Crystal	Symmetry	Method	Remark	Volume [Å³/atom]
In2GaAlN4	Fmm2	PBEsol	doubtful: it relaxed to a cell whose proportions differ from the given one's by over 8%	13.0